Calculations on a pair made of a substitutional Au dopant and a substitutional C dopant in elemental silicon (charge 0, spin 1/2, about Cs symmetry, nucleus: Si with 4 Si at 2.35 to 2.38 Å, 5.86 Å from the atom with the most spin, mean of 2 alike) with PBEsol on HSE06 geometries (remark: the isotropic part lacks core polarization) yield an isotropic HFCC of ²⁹Si of -18.2 MHz and an anisotropic ²⁹Si hyperfine constant b (A∥ = a + 2b) of -3.73 MHz.